First-principles data

At the HSE06 band edges on the r2SCAN+rVV10 line-up level, a polar Pca2_1 ZrO₂(001) slab between the (110) faces of two molybdenum electrodes shorted together (8 cation planes thick, bcc Mo strained to fit the film, abrupt single-domain model, polarization counted from cubic fluorite, with 1/2 H added for each outermost cation at its top interface, polarized away from the top interface) (remark: this method missed its lab check) shows an n-type Schottky barrier with polarisation pointing away from the interface of 1.97 eV, an electron injection barrier at the electrode to which the polarization points of 1.81 eV, a φ_Bp at the interface where P points from the electrode into the film of 3.58 eV and a depth of the valence-band maximum below the electrode Fermi level (P toward the interface) of 3.74 eV.

At the RPBE on r2SCAN geometries level, rhenium interstitial in amorphous W₄N (relaxed from the largest voids, site-averaged) (remark: not checked against measurements; a learned potential made the glass) shows a formation energy in the Re-rich limit (bulk Re reference) of 1.22 eV.